Formula & Space group & Theory & Result \\
\hline
MoNiPt14 & P4/mmm & r²SCAN & theoretical band gap with spin-orbit coupling 0.00 eV \\
HfPt9Sn2 & P4/mmm & r²SCAN & colour CIELAB (L*) 82; colour CIELAB (a*) -3; colour CIELAB (b*) 1; colour CIELAB (C*) 3 \\
La2SiTe & P63/mmc & r2SCAN+rVV10 & theoretical band gap 0.00 eV \\
cubic perovskite RbPbF3 & Pm-3m & r2SCAN + SOC & valence spin splitting 0.00 meV; valence spin splitting coefficient α 0.00 eV Å; conduction spin splitting 0.00 meV; conduction spin splitting coefficient α 0.00 eV Å \\